Computed values

| formula | symmetry | system | method | ²⁷Al quadrupolar coupling constant [MHz] | integrated spin magnetization in the atom's Voronoi volume [electrons] |
|---|---|---|---|---|---|
| theta-Al2O3 | C2/m | vacancy of Al next to a vacancy of O, charge -2, spin 1/2, on the Al site with 4 O at a mean 1.77 Å and the O site with 3 Al at a mean 1.83 Å, about Cs symmetry, nucleus: Al with 4 O at 1.75 to 1.81 Å, 3.29 Å from the atom with the most spin | PBEsol on HSE06 geometries | 6.15 | 0.010 |